Simulation summary

Compound & Method & Remark & Calculated energy gap of the insulator [eV] \\
\hline
amorphous Ba2Y2O5 on InP & dielectric-dependent PBE0 & a learned potential made the glass; this method failed its lab check & 4.513 \\
amorphous GaNdO3 on InGaAs2 & dielectric-dependent PBE0 & a learned potential made the glass; this method failed its lab check; 4f levels left out & 5.163 \\
a-P2O5/1L MoSe2 insulator-semiconductor interface & dielectric-dependent PBE0 & a learned potential made the glass; this method failed its lab check & 8.908 \\
amorphous Hf0.8Sm0.2O1.9 on GaN & dielectric-dependent PBE0 & a learned potential made the glass; 4f levels left out & 6.191 \\